DFT results

V4O7F5 [P1]; Boltzmann equation in the hybrid HSE06; κ_C/(κ_P + κ_C) at room temperature (phonon BTE, HSE06): 20.73 %; mean relative phonon linewidth at room temperature (HSE06): 3.6 %
InO [#139]; DFT-r2SCAN; r2SCAN-BTE phonon thermal conductivity at room temperature, maximised over all directions: 25.13 W/m-K; relative increase in r²SCAN κ_lat at room temperature on removing phonon-isotope scattering: 0.1 %
2H-AgFeO2 [P63/mmc], temperature: 300, mass of: Ag, mass: 63.5; Boltzmann equation in r²SCAN+U, with Ag's mass set to 63.5 (remark: without scattering by spins); b-axis κ_L at room temperature (r2SCAN+U, phonon BTE, one element's mass altered): 18.10 W/m-K; r²SCAN+U Boltzmann transport lattice thermal conductivity κ_lat along c at room temperature with one element assigned a different mass: 25.91 W/m-K
YAuIn2 [Cmcm]; DFT-r2SCAN; incompressibility: 84 GPa
BaAg2O2 [I41/amd]; full matrix elements in PBEsol, on HSE06's bands; electron mobility calculated with full electron–phonon matrix elements: 14 cm²/(V s); hole mobility calculated with full matrix elements: 7 cm²/(V s)
Zn4Ga2O7 [P63/mmc]; r²SCAN, harmonic; frequency of the lowest-lying optic mode at the Brillouin-zone centre (r²SCAN, imaginary taken as negative): 25 cm⁻¹; highest zone-centre mode frequency from r²SCAN, neglecting LO–TO splitting: 670 cm⁻¹; lowest r2SCAN phonon frequency at zone-boundary points q = G/2 (negative if imaginary): 14 cm⁻¹; r²SCAN minimum phonon frequency (negative if imaginary, otherwise set to 0): 0 cm⁻¹; phonon cutoff frequency from r2SCAN: 745 cm⁻¹; ⟨ω_ph⟩ (r2SCAN): 342 cm⁻¹
Hf2NbIn [#63], spin-orbit: if heavy; Eliashberg theory (on r²SCAN's linear response, with PBEsol's spin-orbit correction); ξ_0 (clean limit, r2SCAN + any SOC correction): 123 nm; r2SCAN pairing gap variation over the Fermi surface, with spin-orbit correction if any: 46 %; λ⟨ω²⟩ (r2SCAN, with any SOC correction): 127 meV²
Sb2Se2S [#62], carriers: electrons; HSE06 with spin-orbit coupling where it matters; CBM effective mass: 0.42 mₑ
Sr3Ga3SbSi2O14 [P321]; DFT-HSE06; magnetization M: 0.00 μ_B/atom
chalcopyrite ZnSnAs2, temperature: 300, bands: hse06, carriers: electrons, doping: 19; strained cells' stresses (r²SCAN); longitudinal (P-wave) modulus fed into AMSET: 110 GPa
Cs2HgSbBr6 [#225]; r²SCAN+rVV10; E_form: -1.19 eV per atom
CeMg2Rh [#63]; DFT-r2SCAN; volume: 22.3 Å^3/atom